[ωB97M-V//ωB97X-D3(BJ)] gas-phase dissociation SnMe3(OCH2CF3)⁺ → SnMe3⁺ + OCH2CF3 (remark: not checked against measurements): fragmentation energy at 0 K = 1.19 eV
[LAK on r2SCAN geometries] non-crystalline In–Ga–Zn oxide with [In]:[Ga]:[Zn] = 1:1:4, In atom (bonded to 5 O; 3.93 Å from the defect) at interstitial H (charge -1; as H on metal; nearest metals Ga at 1.5 Å, Ga at 2.3 Å, Zn at 2.5 Å, Zn at 3.0 Å and Ga at 3.1 Å) (remark: such values missed their lab check, which had only other elements; a learned potential made the glass; usually not the lowest form at this charge): ¹¹⁵In nuclear quadrupole coupling constant (C_Q) = 61 MHz
[r2SCAN] P21/c Hf₀.₅Zr₀.₅O₂ with 3.12% of the cations replaced by Be, charge-balanced by O vacancies at 1.56% site concentration, polar-phase (001) in-plane lattice, ε_∥ = +2%, this phase in its lowest-energy epitaxial orientation, single quasirandom Zr₁₆Hf₁₅BeO₆₃ supercell (remark: not checked against measurements): mean strain-clamped static permittivity, electronic plus ionic = 18.5, static permittivity normal to the film at fixed strain, with its long axis in the film's plane and its twofold axis in the film's plane = 20.7, average ion-clamped dielectric constant ε_∞ = 4.62, lowest eigenvalue of the clamped static dielectric tensor = 15.6, second-largest principal static permittivity at constant strain = 19.1, maximum principal value of the clamped static dielectric tensor (constant strain) = 20.7
[ωB97M-V/C-PCM//B3LYP-D4] Si-C bond scission in Si(OH)₃-CH₃ (low-k SiCOH cluster model) by aqueous OH⁻ in the presence of N(CH₃)₄⁺, with 3 extra water molecules treated explicitly, 1 mol L⁻¹ preassembled etchant, via an associative pathway (remark: this method missed its lab check; the change with temperature is unreliable; B3LYP-D4 and ωB97M-V disagree, so the saddle may be misplaced): common logarithm of the transition-state theory (TST) rate per bond per second with 1 molar pre-associated etchant at 80 °C = -5.2
[r2SCAN+rVV10] EtSH adsorbed on bare Cu2O(111), coverage 0.81 per nm², intact (remark: distant slab atoms move, so it may depend on the cell's size; the surface is metastable, as it has a lower form): energy cost of deforming the surface to its adsorbed geometry = 0.34 eV, adsorbate distortion energy = 0.04 eV, interaction term of the adsorption energy, with adsorbate and surface in their deformed geometries = -2.03 eV, nonlocal dispersion contribution to the adsorption energy = -0.29 eV
[transition-state theory on r2SCAN+rVV10] Co(0001) (clean surface), MoO2Cl2 adsorbed on a full inhibitor layer of (dimethylamino)trimethylsilane (bound by SiMe3(NMe2) → SiC5H14N* + ½ H2; 2.0 per nm²), less one molecule per cell,, supercell area of 1.47 nm² (remark: not checked against measurements; with estimated vibrations): Arrhenius desorption activation energy of the intact molecule at 400 °C = 2.71 eV, log10 of the pre-exponential factor for molecular desorption in s⁻¹ at 400 °C = 17.2, log10 k_des (k_des in s⁻¹) for desorption of the intact molecule at 250 °C = -8.9, log10 k_des (k_des in s⁻¹) for desorption of the intact molecule at 400 °C = -3.0, log10 k_des (k_des in s⁻¹) for desorption of the intact molecule at 550 °C = 0.6
[r2SCAN] amorphous In-Ga-Zn oxide (In:Ga:Zn = 5:1:3), Zn atom (bonded to 5 O; 2.80 Å from the defect) at interstitial H (charge +1; as a hydroxyl; nearest metals In at 2.5 Å, In at 2.7 Å, Zn at 2.8 Å, In at 2.9 Å and In at 3.0 Å) (remark: such values missed their lab check; a learned potential made the glass; the sign means little, as η is near 1): C_Q (e²qQ/h) of ⁶⁷Zn = -24.8 MHz, EFG asymmetry parameter η = 0.94
[harmonic transition-state theory on optB88-vdW//rev-vdW-DF2] the reaction cyclo[C(CH2CH3)(SiI3)CHCHCHCH]* → (EtCp)* + SiI3* on Si-terminated NiSi2(111) (remark: the same calculation in rev-vdW-DF2 missed its lab check on barriers): log10 k_f(200 °C) in s⁻¹ = 5.9, log10 k_f(300 °C) in s⁻¹ = 7.3, log10 k_f(400 °C) in s⁻¹ = 8.3, log10 of the reverse rate coefficient in s⁻¹ per surface site at 300 °C, for unit coverages of the reacting species = -4.8, log10 of the reaction probability per gas-surface collision at 300 °C = -2.2
[ωB97M-V/SMD//B3LYP-D4] the aqueous cleavage of the Si-N bond of Si(OH)F2-NHSiH3 (a cluster model of silicon nitride) by F⁻, 3 further explicit waters, etchant at 1 mol/L, associative path (remark: this method missed its lab check; ωB97M-V's Si-N barriers are far below those from measured etch rates): gas-phase electronic energy component of the Gibbs free energy of activation at 25 °C = 86.5 kJ/mol, implicit solvation contribution to the free energy barrier at 25 °C = -25.0 kJ/mol, vibrational zero-point term in the activation Gibbs energy at T = 25 °C = -8.3 kJ/mol, finite-temperature enthalpy correction to the Gibbs free energy barrier (without ZPVE) at 25 °C = -6.0 kJ/mol, entropy correction (-TΔS) to the Gibbs activation energy at 25 °C = 12.0 kJ/mol
[HSE06] beta-Si₃N₄ (space group P6₃/m, hexagonal), point defect Mg_Si, charge -1, spin 1/2, about Cs symmetry, nucleus: Si with 4 N at 1.64 to 1.77 Å, 3.52 Å from the atom with the most spin, mean of 2 alike: spin-up minus spin-down electron count in the atom's Voronoi cell = 0.000 electrons, atomic p spin population ρ_p (PAW sphere) = -0.001 electrons, d-orbital spin population in the atom's PAW sphere = 0.001 electrons
[r2SCAN ΔSCF on r2SCAN+rVV10 geometries] clean MgO(100), C atom (bonded to 3 H and N; one of 8 alike) of intact adsorbed Hf(NMe2)4, adsorption density 0.71 nm⁻² (remark: its lab check passed, but had no case like this): C 1s XPS binding energy referred to the vacuum level of the surface before adsorption and calibrated to a single measured peak = 290.02 eV
[LAK with a full core hole on r2SCAN geometries] non-crystalline In–Ga–Zn oxide with [In]:[Ga]:[Zn] = 1:2:1, O atom (neighbours Ga at 1.91 Å (which has 4 O), Zn at 1.97 Å (5 O), Zn at 2.05 Å (4 O), Zn at 2.10 Å (4 O)), defect-free, melt-quenched sample 2, broadened by 1 eV, energy scale aligned to the experimental peak of ZnO (remark: such values missed their lab check; a learned potential made the glass): O K-edge onset energy (σ = 0.25 Mb) = 532.50 eV, O K-edge absorption centroid position in the 528–548 eV window = 538.54 eV, O K-edge XAS peak position (1st of 3 peaks) = 534.8 eV, position of the 2nd of 3 oxygen K-edge absorption peaks = 537.7 eV, oxygen K-edge NEXAFS peak position (3rd peak out of 3) = 545.1 eV
[r2SCAN] Al (space group Fm-3m, cubic), point defect Co_Al: point-defect relaxation volume from a 216-site supercell calculation = -11.9 Å^3, nearest defect atom–Al distance = 2.73 angstrom
[HISS] monoclinic HfO₂, point defect Li_Hf, total spin moment of 1 μB in the 0 charge state and 0 μB in the -1 charge state (remark: the host also self-traps holes; from an extrapolated curve; such barriers missed their lab check, and real ones can be far lower): E_b,p (classical, CC diagram, q = -1 before capture) = 0.02 eV
[PBEsol ΔSCF on r2SCAN+rVV10 geometries] clean GaAs(110), C atom (in C2H6In; bonded to 3 H and In; one of 2 alike) of reacted InMe3 (split into C2H6In (on As) and CH3 (on Ga)), adsorption density 0.74 nm⁻² (remark: not checked against measurements; other products may be lower): C 1s XPS chemical shift vs. gas-phase In(CH3)3 (C bonded to 3 H and In) = -0.86 eV
[HSE06] oxygen interstitial (O_i) in amorphous In₂O₃, O_a–O_b peroxo species when q = 0, r(O_a–In) = 2.13, 2.32 Å, r(O_b–In) = 2.18, 2.20, 2.47 Å (remark: a learned potential made the glass; not checked against measurements, and a related check on crystals missed; a single hole may be bound too weakly; one site in one model): effective two-electron correlation energy (U_eff) = 0.26 eV